According to DFT (r2SCAN), BiCuHfS4 in Imma has a unit-cell parameter a of 7.491 Å, a unit-cell parameter b of 7.589 Å, a c-axis lattice parameter of 10.90 Å, a theoretical density of 6.207 g cm⁻³ and a mean NN distance of 2.436 Å.

Measurements on AuSn2 (Pbca) find a density of 10.168 g/cm³ (296.9 K, specific gravity of alloy at this composition). According to DFT-PBEsol, AuSn2 in Pnnm has a unit-cell parameter a of 5.507 Å, a unit-cell parameter b of 6.969 Å, a c-axis lattice parameter of 3.873 Å, a theoretical density of 9.705 g cm⁻³ and a mean NN distance of 2.720 Å.

At the DFT-PBEsol level, MoNb3 in C2/m shows a unit-cell parameter a of 5.571 Å, a unit-cell parameter b of 9.201 Å, a c-axis lattice parameter of 3.219 Å, a theoretical density of 9.206 g cm⁻³, a mean NN distance of 2.757 Å and an average distance from Nb to its 8 nearest neighbors of 2.811 Å.

According to DFT (r2SCAN), GeMgV in P4/nmm has a unit-cell parameter a of 3.828 Å, a c-axis lattice parameter of 6.803 Å, a theoretical density of 4.928 g cm⁻³ and a mean NN distance of 2.637 Å.

At the DFT (r2SCAN) level, AsGa3In2P4 in R3m shows a unit-cell parameter a of 4.006 Å, a c-axis lattice parameter of 49.45 Å, a theoretical density of 4.622 g cm⁻³ and a mean NN distance of 2.429 Å.

Experiment gives unstrained Te2Zr (P-3m1) a density of 6.38 g/cm³. According to r2SCAN+D3(BJ), Te2Zr in R-3m (ε_biax = -1% in the (0001) plane) has a unit-cell parameter a of 3.946 Å, a c-axis lattice parameter of 21.01 Å, a theoretical density of 6.093 g cm⁻³, a mean NN distance of 2.897 Å, a smallest first-neighbour distance of zirconium of 2.897 Å and a first-shell Zr bond distance (max.) of 2.897 Å.

Experiment gives BMg3N3 (tetragonal, high-pressure phase) a density of 2.8 g/cm³ (calculated from lattice parameters). At the DFT (r2SCAN) level, BMg3N3 in P4/mmm (ε_biax = +1% in the (001) plane) shows a unit-cell parameter a of 3.108 Å, a c-axis lattice parameter of 7.819 Å, a theoretical density of 2.765 g cm⁻³, a mean NN distance of 1.750 Å, a smallest first-neighbour distance of boron of 1.342 Å and a first-shell B bond distance (max.) of 1.342 Å.

According to DFT (r2SCAN), Cl2HK3 in P-3m1 (+1.5% uniaxial strain parallel to [11-20]) has a unit-cell parameter a of 4.322 Å, a c-axis lattice parameter of 10.58 Å, a theoretical density of 1.819 g cm⁻³, a mean NN distance of 3.022 Å, a smallest first-neighbour distance of chlorine of 3.117 Å and a first-shell Cl bond distance (max.) of 3.126 Å.